First-principles data

1. *AlH<sub>2</sub>I → *AlH<sub>2</sub> + *I on the Al/Ir-terminated IrAl(110) facet: harmonic transition-state theory on rev-vdW-DF2 (remark: this method missed its lab check on barriers; a bond is so stretched that an adsorbate may be little more than its pieces; the barrier may be far too high, as the path may not begin at the reactant's lowest pose; the saddle is mainly another motion than the bond's breaking) log10 of the forward rate constant in s⁻¹ at 200 °C 5.2, log10 of the forward rate constant in s⁻¹ at 300 °C 6.4, log10 of the forward rate constant in s⁻¹ at 400 °C 7.3, log10 k<sub>b</sub> (s⁻¹ per site, unit coverages) at 300 °C 6.2
2. B-Ta<sub>2</sub>O<sub>5</sub>, substitutional fluorine on the oxygen site, 8f Wyckoff site, 2 Ta neighbours, mean distance 1.92 Å: r2SCAN with HSE06 band edges + a polaron self-interaction correction (remark: the host's gap is unsure; this method missed its lab check) trap level E<sub>t</sub> − E<sub>v</sub> (0/+1) 4.26 eV, trap depth E<sub>c</sub> − E<sub>t</sub> (0/+1) 0.48 eV
3. hydroxylated m-ZrO<sub>2</sub>(-111), bridging OH coverage 4.5 nm⁻², reaction O-H* + Zr(NMe2)4 → O-Zr(NMe2)3* + HNMe2 (Zr(NMe2)4 = tetrakis(dimethylamido)zirconium), 1.33 nm² supercell: HSE06-D3(BJ)//r2SCAN+rVV10 (remark: r2SCAN+rVV10 missed its lab check on barriers; a lower path may exist; includes a rearrangement of the surface) reaction barrier from the adsorbed state 0.45 eV
4. substitutional Cl at the O site in a-InGaZnO with In:Ga:Zn = 2:1:1, O site whose first shell was Ga (1.86, 1.88 Å), Zn (2.10 Å) and In (2.14 Å), electron chemical potential at the CBM, atomic chemical potentials set by ½Cl<sub>2</sub> and ½O<sub>2</sub>: DD-PBE0 (remark: a learned potential made the glass; not checked against measurements; one site in one model) ΔE<sub>f</sub> (charge +1) 3.10 eV, ΔE<sub>f</sub> (charge -1) 5.07 eV
5. substitutional Sn at the Ni site 0.2 Å below the Al/Ni-terminated NiAl(110) surface, Sn moves off-site on relaxation: RPBE on rescaled rev-vdW-DF2 geometries (remark: the same calculation in rev-vdW-DF2 missed its lab check on pure metals) substitution energy (Sn taken from solid α-Sn, Ni returned to ferromagnetic solid Ni) 0.34 eV, energy of segregation from the corresponding site 4.2 Å deep to this site (negative if favorable) -3.23 eV
6. excess Co atom in non-crystalline Si<sub>2</sub>N<sub>2</sub>O, E<sub>F</sub> = E<sub>g</sub>/2 above the VBM: r²SCAN (remark: not checked against measurements; a learned potential made the glass; the guest binds to a flaw of the glass in some cells) most stable charge state 0.00 e
7. a-InZnO (In:Zn = 2:1), metal with a share of the trapped electrons at an O vacancy (charge 0): LAK ΔSCF on r2SCAN geometries (remark: not checked against measurements; a learned potential made the glass; some sites may ionize in a larger cell) In 3d BE shift vs. the defect-free film's In mean (average of 7 In sites) -0.35 eV, ΔE<sub>B</sub>(In 3d) relative to the In average in the defect-free film (minimum of 7 In sites) -1.04 eV, In 3d core-level binding energy shift relative to the In average in the defect-free film (maximum over 7 sites where the atom is In) 0.02 eV, In 3d XPS BE shift variability between sites where the probed atom is In (1 SD, n = 7) 0.37 eV
8. rearranged form of bare β-Ga2O3(010), after replacing 5.1 O per nm² by S, reaction O(surface) + H2S(g) → S(surface) + H2O(g), 1.37 nm² surface cell: r2SCAN+rVV10 (remark: not checked against measurements) avg. reaction energy, zero to current coverage -0.96 eV, incremental reaction energy, averaged from 2.9 per nm² up to this coverage -0.59 eV